## ZrTiC2 [R-3m], (11-20) surface, 6.4 Å film
HSE results
average DOS within approximately ±0.2 eV of the Fermi level: 0.125 states/eV per atom

## MgPtSn [P-62m], (10-10) face, film 10.7 angstroms in thickness
r2SCAN+D3(BJ) results
average DOS within approximately ±0.2 eV of the Fermi level: 0.345 states/eV per atom